We ran vdW-DF2 on a neutral K vacancy defect in K2Na3AuO4 (No. 12) (calculated in a cell of 30 atoms) and found that its total spin magnetic moment of the cell is 0.916 μB and its maximum local spin moment is 0.087 μB.